At the LDA level, a Ti-on-Zr substitution (Ti_Zr) in tetragonal ZrSiS in P4/nmm (-2.4% (001) epitaxial strain, dopant fraction 1/8) (remark: doubtful: it includes the strain energy of another functional's geometry) shows a substitution energy E_sub of 0.82 eV. At the PBEsol+D3(BJ) level, an Ag-on-Mg substitution (Ag_Mg) (site 2 of 2) in trigonal ordered Mg₂Ge₀.₅Sn₀.₅O₄ in P3m1 (sublattice concentration 1/8) (remark: doubtful: it includes the strain energy of another functional's geometry) shows a substitution energy E_sub of 6.49 eV. At the PBE level, a Zn-on-Ga substitution (Zn_Ga) in orthorhombic ordered Ga₀.₅Al₀.₅As in Pmn2₁ (sublattice concentration 1/8) (remark: doubtful) shows a substitution energy E_sub of 0.74 eV. According to PBEsol, a W-on-Hf substitution (W_Hf) in rhombohedral HfZr₃C₃N in R3m (sublattice concentration 1/4) has a substitution energy E_sub of 2.98 eV. According to PBEsol, a B-on-C substitution (B_C) (site 1 of 5) in 15R-SiC (sublattice concentration 1/20) (remark: doubtful) has a substitution energy E_sub of 2.10 eV. According to PBE, a P-on-Te substitution (P_Te) (10-fold site) in triclinic K₅Te₃ in P1̄ (sublattice concentration 1/12) (remark: doubtful) has a substitution energy E_sub of 2.67 eV. At the r2SCAN level, Sr substituting for Th in ThSc3As4 in Pm-3m (1 in 4) shows a substitution energy E_sub of 0.87 eV. According to PBE, a Cd-on-In substitution (Cd_In) (next to 1 S and 3 Te) in monoclinic In₂Te₂S in Cm (sublattice concentration 1/12) has a substitution energy E_sub of -0.03 eV. According to PBEsol, a Si-on-P substitution (Si_P) in monoclinic KH₂PO₃Te in Cm (sublattice concentration 1/4) has a substitution energy E_sub of -0.83 eV. At the PBEsol level, a W-on-Nb substitution (W_Nb) in tetragonal PNbS₄ in I4̄ (sublattice concentration 1/8) shows a substitution energy E_sub of 1.69 eV. According to LDA, Te substituting for I in gamma-CuI in F-43m (1 in 16) (remark: doubtful: it includes the strain energy of another functional's geometry) has a substitution energy E_sub of 0.88 eV. According to LDA, Al substituting for Sn in SnPb2Se2Te in C2/m (1 in 5) (remark: doubtful) has a substitution energy E_sub of -0.30 eV.